Task: estimate the PBEsol result for a Mo_Ti center in Ti2HfScSb2 [I4mm] (1 in 10).
Answer: DOS near EF (about ±0.4 eV) 0.762 states/eV per atom